When the aqueous cleavage of the Si-N bond of SiF2-NH in the ring SiF2NH(SiH2NH)2 (a cluster model of silicon nitride) by F⁻ (3 further explicit waters, etchant at 1 mol/L, associative path) is calculated with ωB97M-V/C-PCM//B3LYP-D4 (remark: this method missed its lab check; ωB97M-V's Si-N barriers are far below those from measured etch rates), the Gibbs energy barrier at 25 °C (largest rise from the reactants or any minimum reached first) is 65.8 kJ/mol and the log10 of the Eyring rate per bond in s⁻¹ (25 °C, 1 mol/L of etchant) is 1.3. When the reaction [C2H3O2]* + HfCl4 → Cl* + [C2H3O2]HfCl3* at a full inhibitor layer of acetic acid (bound by AcOH + OH* → C2H3O2* + H2O; 6.7 per nm²), less one molecule per cell, on a-HfO2 with an OH site density of 6.7 sites/nm² (A = 1.19 nm², P = 10 Pa) is calculated with transition-state theory on r2SCAN+rVV10 (remark: not checked against measurements; an unconfirmed saddle; in the adsorbed product the ligand only bridges to the surface; one patch of a glass that a learned potential made; the product can fall back, so it assumes a further step that takes 1 s; with estimated vibrations), the log10 of the net rate per site in s⁻¹, ignoring competing reactions (150 °C) is -4.1, the log10 of the net rate per site in s⁻¹, ignoring competing reactions (250 °C) is -1.7 and the log10 of the net rate per site in s⁻¹, ignoring competing reactions (350 °C) is -2.2. When free-standing monolayer 1H-MoS2 with two neighbouring S vacancies in the upper face (in a periodic sheet of 79 atoms) is calculated with HSE06+rVV10 on r2SCAN+rVV10 geometries, the highest filled level relative to the vacuum (upper face) is -6.29 eV and the lowest empty level relative to the vacuum (upper face) is -4.82 eV. We ran HSE06+rVV10 on r2SCAN+rVV10 geometries on one Al atom on suspended single-layer 1H-MoSe2 with two adjacent Se2 double vacancies, each an empty column (remark: the same calculation in r2SCAN+rVV10 missed its lab check) and found that its binding energy (at its deepest site, against the free atom, positive if bound) is 4.25 eV, its energy relative to the free atom (at the transition state for passing through) is -3.92 eV, its energy relative to an adatom on the pristine sheet (at its deepest site) is -2.76 eV and its energy relative to an adatom on the pristine sheet (at the transition state for passing through) is -2.43 eV. When a Ga atom (neighbours O at 1.81, 1.83, 1.84 and 1.89 Å; nearest metal Zn at 3.09 Å; 2.44 Å from the defect) at interstitial H (charge +1; as a hydroxyl; nearest metals Zn at 2.2 Å, Ga at 2.4 Å, In at 2.7 Å, Ga at 2.8 Å and In at 2.9 Å) in amorphous InGaZnO4 is calculated with r2SCAN meta-GGA (remark: not checked against measurements; a learned potential made the glass; without the cell's charged background, about 0.2 eV higher per unit of positive charge; with the core hole its sign may differ), the initial-state Ga 1s binding-energy shift (relative to its element's mean in the defect-free film) is 0.14 eV and the initial-state Ga 1s binding-energy shift (relative to the same atom without the defect) is 0.23 eV. When perovskite (SrTiO3)_8 containing 4 substitutional Ba at Sr positions (one quasi-random cell, (001) film at -2% biaxial strain, space group P42mc, pseudocubic axes a ≤ b, single domain at 0 K and fixed strain) is calculated with r2SCAN+rVV10 with PBEsol's Born charges and ε∞ (remark: this method missed its lab check; for one orientation of the dopants; the cell is polar, so this may be a frozen ferroelectric's response; r2SCAN+rVV10 missed a lab check of how strain shifts anatase's soft mode; omits the quantum motion that keeps real SrTiO3 non-polar), the polarization induced by 1 MV/cm (normal to the film, in the softer sense) is 2.53 μC/cm² and the energy density stored at 1 MV/cm (normal to the film, in the softer sense) is 1.30 J/cm³. We ran PBEsol (partly with r2SCAN force constants) + T-matrix and Boltzmann transport on the Fe interstitial in beta-Si3N4 (charge state +1, 3 unpaired electrons, free-carrier scattering neglected, defect concentration 1 × 10²⁰ cm⁻³, directionally averaged) (remark: the same calculation in r2SCAN missed its lab check on dopants that give free carriers; the defect's scattering is probably a little low; leaves out scattering by the defect's spin or reorientation; this method makes the pure crystal's conductivity far too high; a defect's relative effect may be much too large) and found that its reduction of the lattice thermal conductivity at 300 K is 30 %. When the reaction O-H* + Ru(tmm)(CO)3 → O-Ru(CO)3(tmm·H)* (Ru(tmm)(CO)3 = tricarbonyl(trimethylenemethane)ruthenium) at a full inhibitor layer of trimethoxy(propyl)silane (bound by Si(nPr)(OMe)3 + H* → SiC5H13O2* + CH4O; 1.6 per nm²) on amorphous Ta2O5 with 4.7 OH per nm² (1.27 nm² cell, gas at 10 Pa) is calculated with transition-state theory on optB88-vdW//r2SCAN+rVV10 (remark: not checked against measurements; a higher saddle may lie on the way; an unconfirmed saddle; one patch of a glass that a learned potential made; the product can fall back, so it assumes a further step that takes 1 s; the slab has a lower form; with estimated vibrations), the log10 of the net rate per site in s⁻¹, ignoring competing reactions (150 °C) is -7.7, the log10 of the net rate per site in s⁻¹, ignoring competing reactions (250 °C) is -7.7 and the log10 of the net rate per site in s⁻¹, ignoring competing reactions (350 °C) is -8.7.